{"compound": "polar Pca2₁ Hf0.5Zr0.5O2 with cation-site fractions of 6.25% La and 6.25% Ta", "system": "ε_biax = 0%, (001) film, one Hf14Zr14La2Ta2O64 SQS, monodomain, axes: 1 long, 3 along P (P = 0 in fluorite)", "method": "PBEsol", "remark": "not checked against measurements", "piezoelectric constant e33 [C/m²]": -1.57, "piezoelectric constant e31 [C/m²]": -1.76, "piezoelectric constant e32 [C/m²]": -1.52, "piezoelectric constant e15 [C/m²]": -0.26, "piezoelectric constant e24 [C/m²]": 0.76}
{"compound": "gaseous BHI2", "system": "name: diiodoborane", "method": "binary-encounter-Bethe (BEB) theory on Hartree-Fock orbitals with an ωB97M-V threshold", "remark": "not checked against measurements", "total electron-impact ionization cross section at 70 eV [Å²]": 12.2, "total electron-impact ionization cross section at 100 eV [Å²]": 11.2, "total electron-impact ionization cross section at 200 eV [Å²]": 8.13, "total electron-impact ionization cross section at 500 eV [Å²]": 4.46, "total electron-impact ionization cross section at 1000 eV [Å²]": 2.63}
{"compound": "the gas-phase dissociative electron attachment e⁻ + OsF → Os⁻ + F", "method": "PBE0-D3(BJ)//ωB97X-D3(BJ)", "remark": "not checked against measurements; includes a large, rough spin-orbit shift", "thermochemical threshold energy at 0 K [eV]": 3.41}
{"compound": "amorphous ternary oxide containing indium and gallium in a mole ratio of 1 to 2", "system": "H atom (of a hydroxyl; nearest O at 0.971 and 2.34 Å; its O has In at 2.14 Å (which has 6 O), In at 2.24 Å (6 O), In at 2.31 Å (5 O)) at interstitial H (charge -1; as a hydroxyl; nearest metals In at 2.4 Å, In at 2.7 Å, In at 2.7 Å, In at 2.8 Å and In at 3.0 Å)", "method": "HSE06 on r2SCAN geometries", "remark": "such values missed their lab check, which had only other elements; a learned potential made the glass; it may ionize in a larger cell; metals trap two of the electrons, and in HSE06 such forms are almost never as stable as charge +1; includes a lasting rearrangement of the glass", "quadrupole coupling C_Q of ²H [MHz]": 0.280, "field-gradient asymmetry η": 0.06}